DFT results

We ran vdW-DF3-opt1 on CdMg<sub>3</sub>O<sub>4</sub> (Pmmm) (ε_[100] = -0.75%, uniaxial) and found that its energy relative to the unstrained structure is 0.499 meV/atom and its σ (uniaxial, tension positive) is -1.895 GPa.
When ZnMgTe<sub>2</sub> (P-4m2) (+1.5% biaxial strain parallel to (100)) is calculated with DFT-r2SCAN, the energy relative to the unstrained structure is 3.480 meV/atom and the average in-plane stress (σ<sub>xx</sub> + σ<sub>yy</sub>)/2 (tensile > 0) is 1.212 GPa.
We ran PET-OMAD-S+D3(BJ) (machine-learned potential) on Cd<sub>5</sub>Se<sub>3</sub>Te<sub>2</sub> (Imm2) (-0.8% biaxial strain parallel to (010)) and found that its energy relative to the unstrained structure is 0.837 meV/atom and its average in-plane stress (σ<sub>xx</sub> + σ<sub>yy</sub>)/2 (tensile > 0) is -0.562 GPa.
When triclinic V<sub>2</sub>Mg<sub>2</sub>O<sub>7</sub> (-2% biaxial strain parallel to (010)) is calculated with PET-MAD-S 1.6 (machine-learned potential), the energy relative to the unstrained structure is 5.352 meV/atom and the average in-plane stress (σ<sub>xx</sub> + σ<sub>yy</sub>)/2 (tensile > 0) is -3.559 GPa.
We ran DFT-r2SCAN on SnS (Pnma) (ε_[001] = +2.4%, uniaxial) (remark: doubtful: it relaxed to a cell whose proportions differ from the given one's by over 8%) and found that its energy relative to the unstrained structure is 0.638 meV/atom and its σ (uniaxial, tension positive) is 0.355 GPa.
We ran PET-OMAD-S (machine-learned potential) on ZrNbAs (I4/mmm) (+0.8% biaxial strain in the (001) plane) and found that its energy relative to the unstrained structure is 1.806 meV/atom and its average in-plane stress (σ<sub>xx</sub> + σ<sub>yy</sub>)/2 (tensile > 0) is 1.974 GPa.
We ran DFT-PBEsol on MgLa2SiO6 (I4/m) (-1.2% biaxial strain in the (001) plane) and found that its energy relative to the unstrained structure is 3.615 meV/atom and its average in-plane stress (σ<sub>xx</sub> + σ<sub>yy</sub>)/2 (tensile > 0) is -4.506 GPa.
We ran r2SCAN+D3(BJ) on Y<sub>2</sub>H<sub>2</sub>SeS<sub>3</sub> (Pm) (ε_[010] = +1.5%, uniaxial) and found that its energy relative to the unstrained structure is 1.138 meV/atom and its σ (uniaxial, tension positive) is 1.116 GPa.